Calculated properties

| formula | symmetry | system | method | remark | result |
|---|---|---|---|---|---|
| Ti4C3N | R-3m | P substitutional on N (P_N), 1 of 4 replaced | GGA-PBEsol | - | DOS within ~0.4 eV of EF 0.212 states/eV per atom |
| GaBP2(11-20) slab | P3m1 | d_slab = 7.1 Å | GGA-PBE | - | specific surface energy 0.45 J/m2 |
| Sn5Si7 | P3m1 | neutral F interstitial (F_i), cell size N_atoms = 36 | GGA-PBE | - | largest host-atom relaxation distance 1.148 angstrom |
| LiCoF4(010) slab | P21/c | d_slab = 9.6 Å | HSE | not the ground state | valence band maximum below the vacuum level 10.33 eV |
| zirconium mononitride (ZrN) | Cmcm | neutral N vacancy (V_N), (10-10)-oriented, in-plane biaxial strain of +2.25%, supercell size 32 atoms | LAK | - | DOS within ~0.4 eV of EF 0.322 states/eV per atom |
| β-Sn | I41/amd | (110) surface, 10.3 Å film | GGA-PBEsol | - | DOS within ~0.2 eV of EF 0.533 states/eV per atom |
| ordered Si0.5Ge0.1Sn0.4 | Cm | - | MACE-MPA-0 (machine-learned potential) | - | E_f 0.11 eV/atom |
| Zr2VZn3 | R-3m | - | PET-OMat-S (machine-learned potential) | - | mean atomic volume 17.0 Å^3/atom |